crystal, symmetry, system, method, remark, result
Co, P63/mmc, "S migration by the interstitial mechanism, ferromagnetic", RPBE, not checked against measurements, "migration energy for three-dimensional diffusion excluding zero-point energy 0.80 eV; Em (3D diffusion, with ZPE) 0.79 eV"
Pt, Fm-3m, Br hopping between interstitial positions, PBEsol on rescaled r2SCAN geometries, "not checked against measurements; run without spin, though r2SCAN would give the crystal moments; the small cell strains the interstitial, raising its energy; the small cell strains the saddle, raising its energy", migration energy for three-dimensional diffusion excluding zero-point energy 0.52 eV; activation energy for three-dimensional migration including r2SCAN zero-point energy 0.50 eV
Ni3Al, Pm-3m, S hopping between interstitial positions, r2SCAN+rVV10 on rescaled r2SCAN geometries, "not checked against measurements; run without spin, though r2SCAN would give the crystal moments", migration energy for three-dimensional diffusion excluding zero-point energy 1.78 eV; activation energy for three-dimensional migration including r2SCAN zero-point energy 1.74 eV
Ni2Si, Pnma, S hopping between interstitial positions, RPBE on rescaled r2SCAN geometries, "not checked against measurements; the small cell strains the interstitial, raising its energy; the small cell strains the saddle, raising its energy; an unconverged hop may be higher", migration energy for three-dimensional diffusion excluding zero-point energy 0.48 eV; activation energy for three-dimensional migration including r2SCAN zero-point energy 0.47 eV